Calculated properties

Crystal	Symmetry	System	Theory	Remark	Result
Cr2As	P4/nmm	Mo substituting for Cr (9-fold site), 1 in 16	DFT-PBEsol	doubtful	electronic DOS in a window of about ±0.4 eV centered on the Fermi energy 0.884 states/eV per atom; spin polarization P close to the Fermi level -17.49 %; total spin moment m_s of the cell 4.866 Bohr magnetons; highest spin magnetic moment among all atomic sites 1.524 Bohr magnetons
Sr3PdSn3Bi2	#157	neutral Sn(Bi) defect, 27-atom cell	MS1	-	electronic DOS in a window of about ±0.4 eV centered on the Fermi energy 0.449 states/eV per atom
La2NiPtSn	Pm	-	TM	-	electronic DOS in a window of about ±0.4 eV centered on the Fermi energy 0.718 states/eV per atom
Y4ZnGa3	Pmm2	neutral Ga vacancy (site 1 of 3), 32-atom cell	hybrid DFT (HSE06)	-	electronic DOS in a window of about ±0.4 eV centered on the Fermi energy 0.704 states/eV per atom
Cr3Si-type Nb3Al	-	Sb(Al) defect, 1 in 8	DFT (r2SCAN)	-	electronic DOS in a window of about ±0.4 eV centered on the Fermi energy 1.158 states/eV per atom
NpSi3	#123	neutral V(Si) defect (site 2 of 2), 32-atom cell	DFT-PBEsol	-	electronic DOS in a window of about ±0.4 eV centered on the Fermi energy 1.256 states/eV per atom; spin polarization P close to the Fermi level 0.54 %; highest spin magnetic moment among all atomic sites 2.464 Bohr magnetons
HfZrB4	#191	Ti(Zr) defect, 1 in 4	rev-vdW-DF2	-	electronic DOS in a window of about ±0.4 eV centered on the Fermi energy 0.105 states/eV per atom
Ni2In3	#164	Cd(Ni) defect, 1 in 12	AM05	-	electronic DOS in a window of about ±0.4 eV centered on the Fermi energy 0.325 states/eV per atom
Ca3LaNi8	#160	neutral V(Ca) defect (next to 4 Ca and 12 Ni), 36-atom cell	DFT-PBEsol	-	electronic DOS in a window of about ±0.4 eV centered on the Fermi energy 0.804 states/eV per atom
B20 PdAl	-	Cd(Pd) defect, 1 in 32	hybrid DFT (HSE06)	-	electronic DOS in a window of about ±0.4 eV centered on the Fermi energy 0.163 states/eV per atom
Pt2AuSn4	#166	-	DFT (r2SCAN)	-	electronic DOS in a window of about ±0.4 eV centered on the Fermi energy 0.326 states/eV per atom
G-phase MnAl12	-	Zn(Al) defect, 1 in 24	HISS	-	electronic DOS in a window of about ±0.4 eV centered on the Fermi energy 0.232 states/eV per atom
V6RuPd	#200	neutral Ru(V) defect, 32-atom cell	DFT (r2SCAN)	-	electronic DOS in a window of about ±0.4 eV centered on the Fermi energy 0.917 states/eV per atom
TiV3O6	#160	-	DFT (r2SCAN)	-	electronic DOS in a window of about ±0.4 eV centered on the Fermi energy 0.385 states/eV per atom
Ti7Bi	I4/mmm	neutral Ti vacancy (next to 2 Bi and 10 Ti), 32-atom cell	hybrid DFT (HSE06)	-	electronic DOS in a window of about ±0.4 eV centered on the Fermi energy 0.742 states/eV per atom
Zr4Co7Ge6	Im-3m	-	v2-sregTM	-	electronic DOS in a window of about ±0.4 eV centered on the Fermi energy 0.571 states/eV per atom